{"compound": "magnesium beryllium hydride MgBe2H6", "space_group": "C2", "method": "HSE06", "calculated band gap [eV]": 6.28}
{"compound": "radium azide", "space_group": "C2/m", "method": "r²SCAN", "calculated band gap [eV]": 3.78}
{"compound": "thallous chloroplatinate", "space_group": "Fm-3m", "method": "HSE06", "calculated band gap [eV]": 2.57}
{"compound": "sodium zirconium sulfide Na2ZrS3", "space_group": "P2_1/m", "method": "rev-vdW-DF2", "calculated band gap [eV]": 1.40}